Computed values

With ωB97X-D3(BJ), we obtain for the gas-phase protolysis SiH2I2 + PH3 → PH2SiH2I + HI an activation entropy at 298 K and 1 bar (from separated reactants, singlet path) of -140.2 J/(mol K) and a zero-point contribution to the activation enthalpy (from separated reactants, singlet path) of -0.8 kJ/mol. With PBEsol on HSE06 geometries, we obtain for the Hf–Mg complex (HfSi–MgSi) in α-quartz silicon(IV) oxide (#154) (charge -1, spin 1/2, about C1 symmetry, nucleus: Si with 4 O at 1.58 to 1.64 Å, 3.32 Å from the atom with the most spin) (remark: HSE06, which gave the structure, may spread the hole too far; the isotropic part lacks core polarization) an isotropic ²⁹Si hyperfine coupling a of 12.0 MHz and an axial ²⁹Si hyperfine coupling b (A∥ = a + 2b) of -1.06 MHz. With ωB97M-V/C-PCM//B3LYP-D4, we obtain for HF2⁻-mediated Si–N bond breaking in the Si(OH)3-NH2 cluster model of silicon nitride in water (+1 explicit H2O, [etchant] = 1 M, associative route) (remark: this method missed its lab check; with so few waters the barrier may be far off; ωB97M-V's Si-N barriers are far below those from measured etch rates) a Gibbs energy barrier at 25 °C (largest rise from the reactants or any minimum reached first) of 52.9 kJ/mol and a log10 of the Eyring rate per bond in s⁻¹ (25 °C, 1 mol/L of etchant) of 3.5. With HSE06, we obtain for interstitial Fe (Fe_{i}) diffusion in wurtzite zinc monoxide (#186) (path: the lowest for long-range travel within one plane, charge +2) (remark: a rival form or path lies close; not checked against measurements) a migration volume (positive if pressure raises the barrier) of 3.4 Å³. With PBE0-D3(BJ)//ωB97X-D3(BJ), we obtain for the gas-phase ligand exchange Mo(CH2CHCH2)4 + SiH2Cl2 → Mo(CH2CHCH2)3Cl + SiH2ClCH2CHCH2 (remark: not checked against measurements) a reaction enthalpy at 298 K of 19.0 kJ/mol. Calculations on an O atom (bonded to 3 In and 1 Zn at 1.89 to 2.32 Å) in non-crystalline In–Ga–Zn oxide with [In]:[Ga]:[Zn] = 3:1:1 (sample 6, generated by quenching, no defect introduced) with LAK on r²SCAN geometries (remark: such values missed their lab check; a learned potential made the glass) yield a quadrupole coupling C_Q of ¹⁷O of 1.72 MHz. Calculations on a H interstitial (H_{i}) in calcium difluoride (#225) (spin magnetic moments of 0 and 1 μB in charge states +1 and 0, respectively) with HSE06 (remark: one charge is never the lowest (negative U); such values missed their lab check) yield a relaxation energy (charge +1, from the geometry of charge 0) of 6.05 eV. With r²SCAN on r²SCAN+rVV10 geometries, we obtain for an O atom (bonded to C, and to 2 W of the surface; one of 2 alike) of intact adsorbed CoCp(CO)2 on bare W(110) (coverage 0.88 per nm²) (remark: at best metastable, as a reacted form is lower) a Bader charge of O (ground state) of -1.14 e, a Bader charge of O (with the core hole, counting its charge) of -0.76 e and an adsorbate's gain of Bader electrons with the core hole (which overstates the charge transfer) of 0.80.